First-principles data

formula  symmetry  functional  result
CaTi2O5  C2, monoclinic  r2SCAN  dE_g/dP -19.6 meV/GPa; calculated change in band gap per unit volumetric strain 2.79 eV; calculated aV (lowest direct gap) 2.28 eV; inverse volume compressibility 142 GPa
BaSb2Xe5F22  Fmmm, orthorhombic  r2SCAN  dE_g/dP -80.1 meV/GPa; calculated change in band gap per unit volumetric strain 1.39 eV; inverse volume compressibility 17.4 GPa